Simulation summary

Formula  Space group  System  Theory  Remark  Result
CsCu$_{3}$Co$_{4}$Mn$_{2}$O$_{12}$  C2/m, #12  -  r2SCAN+U  -  formation energy -1.38 eV/atom
ordered CaHf$_{0.5}$Ti$_{0.5}$O$_{3}$  P2$_{1}$/c, #14  -  hybrid DFT (HSE06)  -  calculated band gap 4.64 eV
KB$_{3}$CN$_{2}$  Amm2, #38  -  DFT (r2SCAN)  -  bulk modulus 102 GPa
Ir4SnSb3  R3  (3-1-21) surface  DFT (r2SCAN)  perhaps lowered by a distortion  surface energy 0.96 J/m2
In$_{8}$As$_{7}$NS$_{32}$  P$\bar{4}$, #81  -  r2SCAN+rVV10  -  bulk modulus 24 GPa
FeTiMo$_{15}$S$_{31}$ (001)  P1, #1  -  DFT (r2SCAN)  -  adsorption energy of whole H2O in r2SCAN -1.16 eV
SrCaNi4  F-43m  interstitial H  DFT (r2SCAN)  -  binding energy of one added H atom 0.55 eV; volume that one added H atom takes up 5.1 Å³; change of the cell's net moment with one H atom added -0.27 μB
Cu$_{2}$WTe$_{4}$  Pban, #50  -  r2SCAN+rVV10  -  shear modulus 17 GPa; Young's modulus 43 GPa